Computed values

r²SCAN gives BaMoO4 (I41/amd) a conduction-band effective mass of 1.12 m_e.

CHGNet 0.3.0 (machine-learned potential) predicts that AuCu3-type UPb3 (remark: not the ground state) has a Hill shear modulus of 7.67 GPa, a Young's modulus (Voigt–Reuss–Hill average) of 22.10 GPa, an elastic modulus C11 of 64.72 GPa, an elastic modulus C12 of 59.72 GPa, an elastic modulus C44 of 15.52 GPa and a VRH Poisson's ratio of 0.440.

LDA predicts that NiAl3 (Pmmm) ((010) in-plane biaxial strain of -2.4%) has an average DOS within approximately ±0.2 eV of the Fermi level of 0.414 states/eV per atom and an average Fermi velocity of 7.265 10⁵ m/s.

PBEsol predicts that wurtzite CdS (P6_3mc) ((10-10) in-plane biaxial strain of -1%) has a calculated direct gap Eg,dir of 1.085 eV. In experiments on unstrained CdS (wurtzite, P63mc), the band gap is 2.42 eV (at Γ).